{"formula": "Ti at the Σ11 (113)[1-10] symmetric tilt grain boundary in bcc Mo", "case": "one solute atom per 0.99 nm²", "xc": "GGA-PBEsol", "remark": "the same calculation in r2SCAN missed its lab check", "E_seg at the most favorable segregation site, relative to a substitutional site in bulk Mo (negative if bound) [eV]": -0.20}